Calculations on Sr2Mg2GaSn (Pmc21, No. 26) with PET-OMat-S (machine-learned potential) yield a heat of formation of -0.4 eV atom⁻¹.
Calculations on a (010)-oriented film of Cs2HOCl (roughly 9 angstroms thick, using the ordered phase's crystallographic axes, outermost cesium atoms replaced by thallium) with HISS yield a calculated Eg of 5.0 eV.